DFT results

CsKCo₂Br₆ in C2/c, No. 15; r²SCAN+U+rVV10; T_ord (mean field): 45 K; ΘCW: -48 K; magnon bandwidth: 7.8 meV; fastest spin-wave speed: 3.7 km s⁻¹; lowest spin-wave speed c_min: 0.07 km s⁻¹
MgMnCr₂Se₆ in R3, No. 146; r²SCAN; occupation n_3d per Mn atom: 5.3; EF-referenced center of mass of the occupied Mn 3d partial DOS: -3.79 eV; occupation n_3d per Cr atom: 4.7; EF-referenced center of mass of the occupied Cr 3d partial DOS: -2.56 eV; occupation n_4p per Se atom: 4.7; EF-referenced center of mass of the occupied Se 4p partial DOS: -3.10 eV
Sr₂GaN in Pnma, No. 62; r²SCAN+rVV10; wavelength of the dip in R(λ): 640 nm; reflectance R(λ_dip): 20 %
V₁₂Sn₃P in Pmmm, No. 47; r²SCAN; volume: 14.6 A^3/atom
LaFeNiP2 in I-4m2; r²SCAN; free-carrier plasma frequency: 2.50 eV; Fermi velocity vF (rms): 2.54 ×10⁵ m/s; λ × ρ0: 21.5 ×10⁻¹⁶ Ω m²; plasma frequency along the direction where it is lowest: 2.12 eV; maximum plasma frequency: 2.67 eV; ρ × λ (best axis): 19.2 ×10⁻¹⁶ Ω m²
La₃Mg₂Ag₃ in P6₃/mcm, No. 193; r²SCAN; unscreened plasma energy of the conduction electrons: 2.47 eV; smallest principal value of unscreened ħω_p: 2.13 eV; first (lowest) plasmon energy: 10.06 eV; −ε1/ε2 at 633 nm: 0.68; solar absorptance αs (opaque): 37 %; visible light transmission (VLT) through a 10 nm film: 34 %
Yb₂Ag₇ in Cmcm, No. 63; r²SCAN; K0: 78 GPa
YSc₄Pd₅ in P4/mmm, No. 123; r²SCAN; shear modulus: 40.7 GPa; E: 109 GPa; Poisson's ratio: 0.34; ρ: 7.17 g/cm^3; K: 116 GPa; universal anisotropy index (5G_V/GR + KV/KR − 6): 0.06
SrIrAl₅ in P4/mmm, No. 123; r²SCAN; formation energy from the elements: -0.43 eV per atom
CoNiAl₂ in P4/mmm, No. 123; r²SCAN; K0: 178 GPa
C₁₆H₃₀N₂O₄ in C2, No. 5; r²SCAN+rVV10; energy separation ΔE to the next valence band: 0.08 eV
BaCaFeSe₃ in Cmcm, No. 63; r²SCAN+rVV10 shifted to the HSE06 gap; long-wavelength index of refraction: 2.30; high-frequency dielectric constant: 5.28; n at 589 nm: 2.46; Δn(λ → ∞): 0.021; 589 nm birefringence: 0.112; photon energy at which the direct absorption coefficient reaches 1 μm⁻¹: 2.50 eV
BaAg₃Si in P4/nmm, No. 129; r²SCAN; Re(ε) at 633 nm: 0.42; imaginary permittivity ε″ at 633 nm: 22
C₁₄H₁₃AgClN₅O₄ in P2₁/m, No. 11; r²SCAN+rVV10; volume: 10.3 A^3/atom
Y₃ZnAl₂ in P4/mmm, No. 123; r²SCAN; Al quadrupolar coupling constant CQ (absolute value): 3.16 MHz; max. NQR freq. (Al): 0.949 MHz
Dy₃NTe₃ in P2₁/c, No. 14; r²SCAN+rVV10; principal component of the electric field gradient at the nitrogen site: 0.88 ×10²¹ V/m²; nitrogen electric field gradient (EFG) asymmetry parameter: 0.32; N quadrupolar coupling constant CQ (absolute value): 0.437 MHz; max. NQR freq. (N): 0.363 MHz
SrPtF₆ in P3̄1c, No. 163; r²SCAN + spin-orbit coupling; hole-band spin splitting: 0.00 meV; spin-splitting parameter α of the valence band: 0.00 eV Å; spin-splitting energy ΔE (CB): 0.00 meV; coefficient α of the linear-in-k spin splitting in the conduction band: 0.00 eV Å
SrC₂-II in C2/c, No. 15; r²SCAN; occupation n_2p per C atom: 3.3; occupied C 2p band center relative to the valence band maximum: -1.44 eV
Mg₂Pd₂In in P4/mbm, No. 127; r²SCAN; theoretical band gap Eg: 0.00 eV
BaBr₂·H₂O in Pnma, No. 62; r²SCAN; shear modulus: 10.1 GPa; E: 26.7 GPa; Poisson's ratio: 0.33; ρ: 4.10 g/cm^3; K: 26.1 GPa; universal anisotropy index (5G_V/GR + KV/KR − 6): 0.16; vs experiment: density = 4.18 g/cm³
C₁₄H₁₀N₂NiO₄S₄ in P1̄, No. 2; r²SCAN+rVV10; principal component of the electric field gradient at the nitrogen site: 1.98 ×10²¹ V/m²; nitrogen electric field gradient (EFG) asymmetry parameter: 0.53; N quadrupolar coupling constant CQ (absolute value): 0.977 MHz; max. NQR freq. (N): 0.862 MHz; principal component of the electric field gradient at the nickel site: -12.7 ×10²¹ V/m²; nickel electric field gradient (EFG) asymmetry parameter: 0.06
SrAl₂Te₄ in I422, No. 97; r²SCAN+rVV10; second-order elastic constant C11: 40.6 GPa; second-order elastic constant C12: 21.5 GPa; second-order elastic constant C13: 17.0 GPa; second-order elastic constant C33: 78.0 GPa; second-order elastic constant C44: 21.7 GPa; second-order elastic constant C66: 18.1 GPa
Au₄InSn₂Bi in I4/mmm, No. 139; r²SCAN; theoretical SOC-corrected band gap: 0.00 eV
YMg₄Rh in Pmma, No. 51; r²SCAN; colour parameter L*: 82; a* coordinate in CIELAB color space: 1; yellowness (b*): 5; C* (CIELAB color): 6